Calculated properties

[r²SCAN] Ca2RhGa12 [P4/mmm, tetragonal]: 400–700 nm absorption cross section per volume of a sphere in water in the small-particle limit = 12 μm²/μm³, 700–1350 nm absorption cross section per volume of a sphere in water in the small-particle limit = 4.8 μm²/μm³
[r²SCAN] Pd3PtCu12 [P4/mmm]: 400–700 nm absorption cross section per volume of a sphere in water in the small-particle limit = 20 μm²/μm³, 700–1350 nm absorption cross section per volume of a sphere in water in the small-particle limit = 4.8 μm²/μm³
[r²SCAN] NiBiAs [Pmn21]: 400–700 nm absorption cross section per volume of a sphere in water in the small-particle limit = 12 μm²/μm³, 700–1350 nm absorption cross section per volume of a sphere in water in the small-particle limit = 3.8 μm²/μm³
[r²SCAN] RuPd3In4 [P4/mmm]: 400–700 nm absorption cross section per volume of a sphere in water in the small-particle limit = 25 μm²/μm³, 700–1350 nm absorption cross section per volume of a sphere in water in the small-particle limit = 6.0 μm²/μm³
[r²SCAN] Hf2TiRh [P4/mmm, tetragonal]: 400–700 nm absorption cross section per volume of a sphere in water in the small-particle limit = 19 μm²/μm³, 700–1350 nm absorption cross section per volume of a sphere in water in the small-particle limit = 4.0 μm²/μm³
[r²SCAN] Zr5Ni [P4/mmm, tetragonal]: 400–700 nm absorption cross section per volume of a sphere in water in the small-particle limit = 16 μm²/μm³, 700–1350 nm absorption cross section per volume of a sphere in water in the small-particle limit = 4.0 μm²/μm³
[r²SCAN] Nb2InB [R-3m, rhombohedral]: 400–700 nm absorption cross section per volume of a sphere in water in the small-particle limit = 9.7 μm²/μm³, 700–1350 nm absorption cross section per volume of a sphere in water in the small-particle limit = 4.7 μm²/μm³
[r²SCAN] YMgAu6 [C2/m]: 400–700 nm absorption cross section per volume of a sphere in water in the small-particle limit = 26 μm²/μm³, 700–1350 nm absorption cross section per volume of a sphere in water in the small-particle limit = 3.3 μm²/μm³
[r²SCAN] Sc3Mg3PdAu2 [P-62m, hexagonal]: 400–700 nm absorption cross section per volume of a sphere in water in the small-particle limit = 26 μm²/μm³, 700–1350 nm absorption cross section per volume of a sphere in water in the small-particle limit = 5.0 μm²/μm³
[r²SCAN] NbVCrMn [F-43m, cubic]: 400–700 nm absorption cross section per volume of a sphere in water in the small-particle limit = 8.7 μm²/μm³, 700–1350 nm absorption cross section per volume of a sphere in water in the small-particle limit = 4.2 μm²/μm³
[r²SCAN] CaIrGe3 [I4mm, tetragonal]: 400–700 nm absorption cross section per volume of a sphere in water in the small-particle limit = 16 μm²/μm³, 700–1350 nm absorption cross section per volume of a sphere in water in the small-particle limit = 4.1 μm²/μm³
[r²SCAN] RuRhZnGe [F-43m, cubic]: 400–700 nm absorption cross section per volume of a sphere in water in the small-particle limit = 16 μm²/μm³, 700–1350 nm absorption cross section per volume of a sphere in water in the small-particle limit = 9.2 μm²/μm³
[r²SCAN] Ra3Al2Ge2 [Immm, orthorhombic]: 400–700 nm absorption cross section per volume of a sphere in water in the small-particle limit = 13 μm²/μm³, 700–1350 nm absorption cross section per volume of a sphere in water in the small-particle limit = 4.3 μm²/μm³
[r²SCAN] La3Ni2Cu9 [Immm]: 400–700 nm absorption cross section per volume of a sphere in water in the small-particle limit = 18 μm²/μm³, 700–1350 nm absorption cross section per volume of a sphere in water in the small-particle limit = 5.0 μm²/μm³
[r²SCAN] YZr2Ir3 [P4/mmm, tetragonal]: 400–700 nm absorption cross section per volume of a sphere in water in the small-particle limit = 15 μm²/μm³, 700–1350 nm absorption cross section per volume of a sphere in water in the small-particle limit = 5.9 μm²/μm³
[r²SCAN] Sr3Cu2Ge4 [C2/m, monoclinic]: 400–700 nm absorption cross section per volume of a sphere in water in the small-particle limit = 15 μm²/μm³, 700–1350 nm absorption cross section per volume of a sphere in water in the small-particle limit = 7.5 μm²/μm³
[r²SCAN] LaNi2Ga [Pmma, orthorhombic]: 400–700 nm absorption cross section per volume of a sphere in water in the small-particle limit = 18 μm²/μm³, 700–1350 nm absorption cross section per volume of a sphere in water in the small-particle limit = 5.3 μm²/μm³
[r²SCAN] Nb5Pd4Pt [P4/mmm, tetragonal]: 400–700 nm absorption cross section per volume of a sphere in water in the small-particle limit = 15 μm²/μm³, 700–1350 nm absorption cross section per volume of a sphere in water in the small-particle limit = 3.7 μm²/μm³
[r²SCAN] SrAu4Bi [F-43m, cubic]: 400–700 nm absorption cross section per volume of a sphere in water in the small-particle limit = 14 μm²/μm³, 700–1350 nm absorption cross section per volume of a sphere in water in the small-particle limit = 3.5 μm²/μm³
[r²SCAN] Sr2ZnGa2 [C2/m, monoclinic]: 400–700 nm absorption cross section per volume of a sphere in water in the small-particle limit = 19 μm²/μm³, 700–1350 nm absorption cross section per volume of a sphere in water in the small-particle limit = 6.4 μm²/μm³
[r²SCAN] BaPd2PtAs2 [I4/mmm, tetragonal]: 400–700 nm absorption cross section per volume of a sphere in water in the small-particle limit = 19 μm²/μm³, 700–1350 nm absorption cross section per volume of a sphere in water in the small-particle limit = 12 μm²/μm³
[r²SCAN] Pd6Cu5Sn [Cmmm, orthorhombic]: 400–700 nm absorption cross section per volume of a sphere in water in the small-particle limit = 21 μm²/μm³, 700–1350 nm absorption cross section per volume of a sphere in water in the small-particle limit = 4.6 μm²/μm³
[r²SCAN] Ta3V3Rh2 [R32, rhombohedral]: 400–700 nm absorption cross section per volume of a sphere in water in the small-particle limit = 11 μm²/μm³, 700–1350 nm absorption cross section per volume of a sphere in water in the small-particle limit = 2.7 μm²/μm³
[r²SCAN] La4Pd12Ga [Im-3m, cubic]: 400–700 nm absorption cross section per volume of a sphere in water in the small-particle limit = 12 μm²/μm³, 700–1350 nm absorption cross section per volume of a sphere in water in the small-particle limit = 6.1 μm²/μm³